Calculated properties

At the G0W0@ωB97X-D3(BJ)//ωB97X-D3(BJ) level, gaseous FeCl (name: iron monochloride) (remark: not checked against measurements; a ground state's spin is unsure) shows a binding energy of occupied level 1 (counted from the highest, with levels of like energy grouped) of 8.1 eV, a binding energy of occupied level 2 (counted from the highest, with levels of like energy grouped) of 10.4 eV, a binding energy of occupied level 3 (counted from the highest, with levels of like energy grouped) of 11.3 eV, a binding energy of occupied level 4 (counted from the highest, with levels of like energy grouped) of 11.4 eV, a binding energy of occupied level 5 (counted from the highest, with levels of like energy grouped) of 12.4 eV and a binding energy of occupied level 6 (counted from the highest, with levels of like energy grouped) of 12.6 eV.
According to hybrid DFT (HSE06), the silicon-oxygen pair (Si(In)–O(P)) in zincblende InP (F-43m, No. 216) (charge +1, spin 1/2, about Cs symmetry, nucleus: In with 1 O at 2.27 Å and 3 P at 2.55 to 2.65 Å, 4.02 Å from the atom with the most spin) (remark: this charge is never the stable one; the isotropic part lacks core polarization) has an isotropic ¹¹⁵In hyperfine coupling a of 140 MHz and an axial ¹¹⁵In hyperfine coupling b (A∥ = a + 2b) of 11.6 MHz.
According to transition-state theory with Eckart tunneling on ωB97M-V//ωB97X-D3(BJ), the gas-phase protolysis MoO2(acac)2 + CH3OH → MoO2(CH3O)(acac) + Hacac (Hacac: acetylacetone (enol), acac: acetylacetonate) (remark: this method missed its lab check on rates; overstated, as the saddle lies below the reactants) has a log10 of the reaction probability per collision (100 °C, high-pressure limit) of -4.0, a log10 of the reaction probability per collision (200 °C, high-pressure limit) of -4.4, a log10 of the reaction probability per collision (300 °C, high-pressure limit) of -4.6 and a log10 of the reaction probability per collision (400 °C, high-pressure limit) of -4.7.
At the DFT (r2SCAN) level, Zr on Ni's site in amorphous Ni50Zr50 (mean over sites) (remark: not checked against measurements; a learned potential made the glass; only 2 sites gave a value) shows a substitution energy (against bulk Zr and bulk Ni) of 1.84 eV.
At the HSE06 on r²SCAN+rVV10 geometries level, monoclinic ZrO₂, space group P21/c, doped with beryllium (3.12% of cation sites) and containing 1.56% compensating oxygen vacancies (epitaxial constraint: polar phase (001), biaxial strain +2%, orientation of lowest energy for this phase, 1 SQS, Zr₃₁BeO₆₃) (remark: not checked against measurements) shows an energy relative to the polar Pca21 film of -99.7 meV per formula unit.
According to hybrid DFT (HSE06), monoclinic Hf₀.₇₅Zr₀.₂₅O₂, space group P21/c, doped with magnesium (3.12% of cation sites) and containing 1.56% compensating oxygen vacancies (fully relaxed, single Hf₂₃Zr₈MgO₆₃ SQS) (remark: not checked against measurements) has a mean optical permittivity of 4.27.
At the LAK on r²SCAN geometries level, an O atom (bonded to 3 In; 3.96 Å from the defect) at an O vacancy (charge 0; the missing O was bonded to 3 Ga; nearest metals Ga at 1.4 Å, Ga at 1.7 Å, Ga at 2.0 Å, Ga at 3.3 Å and Ga at 3.7 Å) in amorphous phase of In-Ga-Zn-O with 1:4:1 cation stoichiometry (remark: such values missed their lab check; a learned potential made the glass; includes a lasting rearrangement of the glass) shows a quadrupole coupling C_Q of ¹⁷O of 4.66 MHz.
At the DFT-LDA level, zinc blende ZnO with Y on 8.33% of the cation sites and compensating vacancies on 4.17% of the cation sites (stress-free, one quasi-random Zn42Y4O48 cell) (remark: not checked against measurements) shows a lattice constant a of 4.494 Å.
At the r²SCAN+rVV10 level, the reaction CBr4(g) → CBr3* + Br* (dissociative adsorption; CBr3 goes to the Sb atom and Br to the In atom) at two bonded surface atoms (bare In and bare Sb) on clean (110) surface of InSb (lateral cell area of 1.80 nm²) shows a zero-point correction to the adsorption energy before reaction of 0.00 eV and a zero-point correction to the reaction energy (from the separated reactants to the product) of 0.00 eV.
At the PBEsol on r²SCAN geometries level, Pd in solid solution in Mo₃Si (Pm-3n, No. 223) (chemical potentials bounded by the elemental phases or spontaneous vacancy formation, competing compounds not considered) (remark: the same calculation in r2SCAN missed its lab check; this route is in doubt) shows an equilibrium activation energy of diffusion by Mo vacancies, from its most stable site (Mo-rich) of 5.62 eV and an equilibrium activation energy of diffusion by Mo vacancies, from its most stable site (Si-rich) of 3.78 eV.
According to r²SCAN+rVV10, a Si atom (in CH3Cl2Si; bonded to C and 2 Cl, and to O of the surface) of reacted SiMeCl3 (split into CH3Cl2Si (on Hf and O) and Cl (on Hf)) on surface-hydroxylated m-HfO₂(-111) (2.3 OH_t and 2.3 OH_br per nm²) (surface coverage 0.76 nm⁻²) (remark: other products may be lower) has a bond length Si-C of 1.83 Å, a shortest bond length Si-Cl of 2.08 Å, a longest bond length Si-Cl of 2.11 Å, a bond length Si-O (to the surface) of 1.58 Å and a height above the adsorbate-free surface's top heavy atom of 1.4 Å.
According to PBE0-D3(BJ)/SMD//B3LYP-D4 with 12 explicit outer waters, the aqueous reaction of [Mn(C₆H₅O₇)(H₂O)₄]⁻ with H₂O to give [Mn(C₆H₅O₇)(OH)(H₂O)₄]²⁻ and H⁺ (ligand, in any protonation state: citrate) (remark: the same calculation in ωB97M-V/SMD missed its lab check; the method's mean absolute error on like measurements is 2.2 log units) has a pKa at 25 °C of 12.8.
At the PBEsol ΔSCF on r²SCAN+rVV10 geometries level, a surface Si atom (bonded to 3 C, and to O of the adsorbate; level with the adsorbate-free surface's top heavy atom) beside reacted MeOH (split into CH3O (on Si) and H (on C)) on 4H-SiC slab with a bare (11-20) face (surface coverage 0.93 nm⁻²) (remark: other products may be lower) shows a core-level Si 2p3/2 binding energy (from the vacuum level of the adsorbate-free surface, calibrated to one measured line) of 105.37 eV and a core-level Si 2p3/2 binding-energy shift (relative to the substrate's own line) of -0.20 eV.
At the RPBE + transition-state theory with a kT/h prefactor level, an O vacancy near the HfO₂/SiO₂/Si₀.₅Ge₀.₅(001) interface (Si₀.₅Ge₀.₅ strained to Si) (0.3 Å into the Si0.5Ge0.5 from interface 1, the upper (001) face of Si0.5Ge0.5 against SiO2, total charge 0, reaction: Si-Si + H2O → Si-OH + H-Si) (remark: one path at one site in one model; not checked against measurements) shows a log10 of the zero-point-corrected forward rate per second (at 125 °C) of -23.8, a log10 of the zero-point-corrected forward rate per second (at 400 °C) of -8.6, a log10 of the zero-point-corrected reverse rate per second (at 125 °C) of -3.9 and a log10 of the zero-point-corrected reverse rate per second (at 400 °C) of 3.2.
At the rev-vdW-DF2 level, solid Ru(C5Me5)(CO)2Cl (molecular crystal, space group P-1, 2 formula units per primitive cell, an ordered model of a disordered crystal) (remark: this method missed its lab check on differences between like compounds; probably too high, as the crystal has no thermal expansion or disorder) shows a sublimation entropy at 298 K and 1 bar of 221 J/(mol K).
According to DFT (r2SCAN), the silicon-nitrogen pair (Si(Ga)–N(O)) in InGaZnO₄ (P2/m, No. 10) (ordered cation arrangement, at the O site with 2 Ga and 2 Zn nearest neighbours, mean distance 2.03 Å, net magnetization 0 μB in charge state +2 and 1 μB in charge state +1, metastable structure in charge state +2) (remark: one charge would lose its carrier to a band; one vibration describes it poorly; such barriers missed their lab check, and real ones can be far lower) has a classical capture barrier from the configuration-coordinate curves (electron capture at charge +2) of 0.07 eV and a classical capture barrier from the configuration-coordinate curves (hole capture at charge +1) of 1.19 eV.
According to PBEsol at r²SCAN's lattice, Si on As's site next to a vacancy of As in zinc-blende GaAs (F-43m) (charge +2, Cs symmetry, local vibrational mode: the 3rd highest of 3, mainly a stretch of Ga-Si) has a harmonic wavenumber (64-site cell, one k-point) of 335 cm-1.
At the CCSD(T)//ωB97X-D3(BJ) level, the reaction of Ta(CH₃O)Cl₄ with CH₃OH to form Ta(CH₃O)₂Cl₃ and HCl in the gas phase (remark: the same calculation in ωB97M-V missed its lab check on activation energies; its basis overbinds saddles with such heavy atoms, so the barrier is probably too low) shows an activation enthalpy at 298 K (from separated reactants, singlet path) of -17.9 kJ/mol.
At the harmonic transition-state theory on r²SCAN+rVV10//rev-vdW-DF2 level, the reaction H2O* + F* → HF* + OH* on Al/Cu-terminated η2-CuAl(001) (axes b < c < a) (remark: the same calculation in rev-vdW-DF2 missed its lab check on barriers) shows a log10 of the backward rate constant in s⁻¹ (300 °C, per site at unit coverages) of 12.2.
According to r²SCAN ΔSCF on r²SCAN+rVV10 geometries, a Cl atom (bonded to Mo, and to Ti of the surface; one of 3 alike) of intact adsorbed MoOCl4 on clean (100) surface of TiN (surface coverage 0.86 nm⁻²) (remark: not checked against measurements; partly dissociated, with a bond stretched by over 18%; may be in another magnetic state; may include a change of magnetic state) has a core-level Cl 2p3/2 binding-energy shift (relative to Cl bonded to Mo in gaseous MoOCl4, after adding the adsorbate-free surface's work function) of -4.79 eV and a final-state (screening) part of the Cl 2p3/2 shift (relative to Cl bonded to Mo in gaseous MoOCl4, after adding the adsorbate-free surface's work function) of -2.45 eV.
At the r²SCAN ΔSCF level, the lanthanum-gallium pair (La(Hf)–Ga(Hf)) in HfZrO₄ (Pc, No. 7) (polar orthorhombic phase, Hf and Zr in alternate (001) planes, charge -2, atom: O with 2 Zr at 2.02 to 2.21 Å and 1 Hf at 2.06 Å, 2.9 Å from the defect) (remark: such values missed their lab check) shows a core-level O 1s binding-energy shift (relative to the same site in the perfect crystal) of -1.09 eV, a core-level O 1s binding-energy shift (relative to the mean over O's sites in the perfect crystal) of -0.86 eV, an initial-state part of the O 1s shift (relative to the same site in the perfect crystal) of -1.02 eV and a final-state (screening) part of the O 1s shift (relative to the same site in the perfect crystal) of -0.07 eV.
At the level of a mean-field microkinetic model on rev-vdW-DF2 (worse than guessing on published processes), Rh thermal ALD process [RhCl(CO)₂]2/NH₃/H₂ on Rh(111) (doses: 10 Pa for 2 s then 100 Pa for 10 s then 100 Pa for 10 s, with 5 s purges) (remark: this model missed its lab check; the model has no sink for the precursor's carbon, so any that stays limits growth; unlimited, CVD-like growth from an endless supply of gas) shows a net Rh growth per cycle (300 °C) of 10 atoms/nm² and a net Rh growth per cycle (400 °C) of 230 atoms/nm².
At the RPBE level, Ir diffusion in bulk hcp Ru (remark: the same calculation in r2SCAN missed its lab check) shows an energy of the substitutional Ir above the most stable state of Ir there of 0.00 eV and an energy of the pair of substitutional Ir and a vacancy on Ru sites above the most stable state of Ir there of 2.62 eV.
At the r²SCAN ΔSCF on r²SCAN+rVV10 geometries level, a C atom (in a molecule with no bond to the surface; bonded to H, O and C) of intact adsorbed benzaldehyde on hydroxylated α-Al₂O₃(0001) (15.3 bridging OH/nm²) (surface coverage 0.73 nm⁻²) (remark: not checked against measurements; less sure, as electrons probably drifted into a level that the hole pulls down) shows a core-level C 1s binding-energy shift (relative to C bonded to H, O and C in gaseous benzaldehyde) of -1.25 eV and a final-state (screening) part of the C 1s shift (relative to C bonded to H, O and C in gaseous benzaldehyde) of -1.31 eV.